DFT results

Q: What does HSE06 with spin–orbit coupling give for LaWN3 in R3c?
A: The thermopower S (undoped, a direction, 900 K) is -165 uV/K and the S_c (undoped, 900 K) is -269 uV/K.